compound, space group, system, experiment, theory, result
SnO (tin monoxide), Pmn21, under biaxial strain of +2.4% in the (010) plane, "unstrained SnO (P4/nmm): band gap 0.7 eV (indirect, approximate)", HSE06@PBE, theoretical VBM–CBM gap 2.17 eV
Zr6AlSiC4, P-6m2, -, -, PBE, theoretical density 5.762 g/cm^3; mean nearest-neighbor separation 2.404 Å; lattice parameter a 3.341 Å; lattice parameter c 19.39 Å; average distance from the Zr site to its first coordination shell 2.329 Å
Hf2SnSiO8, P-1, -, -, PBEsol, volume per atom 11.1 A^3/atom
Ta3Fe2Rh, Cmmm, -, -, PBE, ΔHf -0.20 eV atom⁻¹
Ti2HfCN2, P3m1, under biaxial strain of -4.5% in the (11-20) plane, -, PBEsol, lattice parameter a 3.002 Å; lattice parameter c 7.148 Å; theoretical density 9.026 g/cm^3; mean nearest-neighbor separation 2.055 Å; shortest bond length from C to its first coordination sphere 2.057 Å; distance from carbon to the furthest atom in its first coordination sphere 2.196 Å
CuGaSSe, Cc, under 8 GPa pressure, CuGaSSe (I-42d) at ambient pressure: optical gap 1.92 eV (absorption), r2SCANh, theoretical minimum direct band gap 2.083 eV
Rb3Cl2I, P-6m2, -, -, LDA, C13 13.75 GPa; C33 37.08 GPa; C44 12.16 GPa
karrooite (magnesium dititanate), Cmcm, -, -, PBEsol, distance from oxygen to the furthest atom in its first coordination sphere 2.197 Å
B2CS, R3m, under biaxial strain of -1.2% in the (11-20) plane, -, PBEsol, volume per atom 8.7 A^3/atom
beta-tridymite silica, -, under biaxial strain of -1% in the (11-20) plane, "SiO2 (amorphous): electron mass 0.5 m_e (film, tunnelling effective mass, thermally grown thin oxide, Fowler-Nordheim tunnelling)", PBE+D3(BJ), electron effective mass m* 1.06 m₀
HfZrO4 (HZO), R-3m, -, -, r2SCAN, ΔHf -3.80 eV atom⁻¹
GdAuSi2, Immm, -, -, PBE+U, volume per atom 19.4 A^3/atom